Computed values

orthorhombic rubidium sodium aluminum phosphide Rb₂NaAlP₂ [Ibam] by r2SCAN+rVV10 → mean Bader basin volume (Rb) 29.5 Å³, mean Bader basin volume (Na) 9.5 Å³, mean Bader basin volume (Al) 6.8 Å³, mean Bader basin volume (P) 41.6 Å³